PBEsol ΔSCF on r2SCAN+rVV10 geometries run on adsorbate-free Co (0001) facet, surface Co atom (bonded to 9 Co, and to N of the adsorbate; 0.2 Å above the adsorbate-free surface's top heavy atom) beside intact adsorbed HNMe2, surface concentration Γ = 1.19 nm⁻² (remark: its lab check passed, but had no case like this; about the mean of a spin-split line) finished: core-level Co 2p3/2 binding-energy shift (relative to the substrate's own line) = -0.11 eV